tetragonal GaCuGeS4 (I-4, no. 82)
functional: DFT (r2SCAN)
E_form: -0.6 eV per atom

rhombohedral NiBrCl (R3m, no. 160)
functional: DFT (PBE)
E_form: -0.5 eV per atom

rhombohedral AlCo3Mn4 (R3m, no. 160)
functional: DFT (r2SCAN)
E_form: -0.3 eV per atom

orthorhombic MnBe2O3 (Cmc21, no. 36)
functional: DFT (r2SCAN)
E_form: -2.6 eV per atom

KLiMoO4 (P213)
functional: DFT (r2SCAN)
E_form: -2.3 eV per atom

rhombohedral CuYO3 (R3m, no. 160)
functional: DFT (r2SCAN)
E_form: -2.2 eV per atom

K2NiAs2 (Cmcm)
functional: PBE0
E_form: -0.5 eV per atom

(P3N3Br2Cl4)(Br2) (Cm)
functional: r2SCAN+D4
E_form: -0.5 eV per atom

cubic PbNaRb2F6 (Fm-3m, no. 225)
functional: DFT (r2SCAN)
E_form: -2.7 eV per atom

orthorhombic AlSc (Cmcm, no. 63)
functional: DFT (r2SCAN)
E_form: -0.4 eV per atom

rhombohedral RbFeSe2O7 (R-3m, no. 166)
functional: r2SCAN+U
E_form: -1.3 eV per atom

monoclinic Cr2NaKF6 (P21, no. 4)
functional: DFT (PBE)
E_form: -2.4 eV per atom

tetragonal BeLi6SiH4 (I4/mmm, no. 139)
functional: DFT (r2SCAN)
E_form: -0.3 eV per atom

tetragonal U2As3Se (P4mm, no. 99)
functional: DFT (r2SCAN)
E_form: -1.1 eV per atom

trigonal YPO4·H2O (P32, no. 145)
functional: r2SCAN+rVV10
E_form: -2.6 eV per atom

monoclinic NaMgCN5 (P21/m, no. 11)
functional: DFT (r2SCAN)
E_form: -0.4 eV per atom

trigonal NiRb2F6 (P-3m1, no. 164)
functional: DFT (r2SCAN)
E_form: -2.5 eV per atom

tetragonal Os2Zr3Mg (P4/mmm, no. 123)
functional: DFT (r2SCAN)
E_form: -0.4 eV per atom

orthorhombic BiAcTe (Pnma, no. 62)
functional: DFT (r2SCAN)
E_form: -1.4 eV per atom

hexagonal MoTiN2 (P63/mmc, no. 194), NSP calculation
functional: DFT (r2SCAN)
E_form: -1.1 eV per atom

PbSnSeS (Pmc21)
functional: r2SCAN+rVV10
E_form: -0.6 eV per atom

orthorhombic FeGeP (Pmn21, no. 31)
functional: DFT (r2SCAN)
E_form: 0.0 eV per atom

tetragonal AlLi3P2 (I-42d, no. 122)
functional: DFT (r2SCAN)
E_form: -0.8 eV per atom

tetragonal VRaN2F4 (I-4m2, no. 119)
functional: r2SCAN+U
E_form: -2.6 eV per atom